Calculated properties

Ba2N2H (C2/c), (001) in-plane biaxial strain of +1% / DFT (r2SCAN) / density of states within about 0.2 eV of the Fermi level 0.392 states/eV per atom / energy relative to the unstrained cell 0.600 meV/atom / mean in-plane stress, positive in tension 0.437 GPa
B20 PtAl (P213), strained +2.25% in shear between [110] and [001] / LDA (VWN) / density of states within about 0.2 eV of the Fermi level 0.209 states/eV per atom